Calculated properties

## ε-tantalum nitride (space group P-62m), biaxial ε_∥ = +3%, (0001) plane
PBEsol results
remark: doubtful: the k-mesh, or the interpolation on it, may be too coarse
density of states within about 0.2 eV of the Fermi energy: 0.101 states/eV per atom

## ZrSeTe, sheet, +1% biaxial strain in its plane
PBE results
remark: doubtful
density of states within about 0.2 eV of the Fermi energy: 0.173 states/eV per atom

## CrH2 (space group Fm-3m)
r²SCAN results
remark: not the ground state
density of states within about 0.2 eV of the Fermi energy: 0.254 states/eV per atom
mean Fermi speed: 5.069 10⁵ m/s
spin polarisation near the Fermi level: 31.42 %
highest spin moment of any atom: 2.290 Bohr magnetons

## V2PtNiSi4 (space group Pm)
PBE results
density of states within about 0.2 eV of the Fermi energy: 0.456 states/eV per atom

## SnSSe, freestanding sheet, keeping the WSSe lattice
PBE results
density of states within about 0.2 eV of the Fermi energy: 0.652 states/eV per atom

## CuAl2-type Ta2Ni (space group I4/mcm)
r2SCAN+rVV10 results
density of states within about 0.2 eV of the Fermi energy: 0.888 states/eV per atom

## Ca2LaTaN4 (space group I-4m2)
AM05 results
remark: doubtful
density of states within about 0.2 eV of the Fermi energy: 0.048 states/eV per atom

## TiNbSi4 (space group Amm2), -3% strain applied along the [001] axis
PBEsol results
density of states within about 0.2 eV of the Fermi energy: 0.405 states/eV per atom
strain energy per atom: 7.729 meV per atom
stress along the uniaxial loading direction (positive for tension): -5.648 GPa

## VW2CN2 (space group Cm)
PBE results
density of states within about 0.2 eV of the Fermi energy: 0.341 states/eV per atom

## SnBi (space group Pm-3m)
WC results
remark: doubtful
density of states within about 0.2 eV of the Fermi energy: 0.610 states/eV per atom

## WReS2Se2, sheet
PBE results
density of states within about 0.2 eV of the Fermi energy: 0.485 states/eV per atom

## NbSeTe, freestanding sheet
LDA results
density of states within about 0.2 eV of the Fermi energy: 1.045 states/eV per atom

## cobalt disilicide (space group P6/mmm), under an applied pressure of 4 GPa
r²SCAN results
density of states within about 0.2 eV of the Fermi energy: 0.854 states/eV per atom
mean Fermi speed: 3.996 10⁵ m/s

## Ba3PbO (space group Pm-3m), keeping the Sr3PbO lattice
r²SCAN results
density of states within about 0.2 eV of the Fermi energy: 0.098 states/eV per atom
Hill-averaged shear modulus G_H: 39.05 GPa
Hill-averaged Young's modulus: 100.7 GPa
elastic constant C12: 48.32 GPa
elastic constant C44: 34.70 GPa
ν_VRH: 0.289

## WHfO4 (space group Cmmm), biaxial ε_∥ = +1.2%, (001) plane
LDA results
density of states within about 0.2 eV of the Fermi energy: 0.740 states/eV per atom

## HgTiNSb (space group P3m1)
LDA results
remark: doubtful
density of states within about 0.2 eV of the Fermi energy: 0.151 states/eV per atom

## RuRhAgAl (space group F-43m)
PBE results
density of states within about 0.2 eV of the Fermi energy: 1.221 states/eV per atom
mean Fermi speed: 2.823 10⁵ m/s
Hill-averaged shear modulus G_H: 58.85 GPa
Hill-averaged Young's modulus: 159.3 GPa
elastic constant C11: 217.6 GPa
elastic constant C12: 162.5 GPa

## BiRhO2S (space group P4mm)
AM05 results
density of states within about 0.2 eV of the Fermi energy: 0.511 states/eV per atom

## rocksalt scandium nitride (space group Fm-3m), biaxial ε_∥ = +1.5%, (001) plane
PBEsol results
density of states within about 0.2 eV of the Fermi energy: 0.029 states/eV per atom
strain energy per atom: 6.835 meV per atom
mean in-plane stress σ_∥ (positive = tensile): 6.539 GPa

## MnRuAs (space group P-62m)
LAK results
density of states within about 0.2 eV of the Fermi energy: 0.248 states/eV per atom
spin polarisation near the Fermi level: -30.13 %
highest spin moment of any atom: 4.014 Bohr magnetons

## PtPdGeSi (space group P2_1/m), keeping the PtNiGeSi lattice
AM05 results
density of states within about 0.2 eV of the Fermi energy: 0.234 states/eV per atom

## NbSSe, freestanding sheet
r²SCAN results
density of states within about 0.2 eV of the Fermi energy: 0.877 states/eV per atom

## ZrMoS4 (space group P-6m2)
LDA results
remark: doubtful
density of states within about 0.2 eV of the Fermi energy: 0.191 states/eV per atom

## AlWMo2 (space group P2/m)
PBE results
density of states within about 0.2 eV of the Fermi energy: 0.692 states/eV per atom
mean Fermi speed: 4.098 10⁵ m/s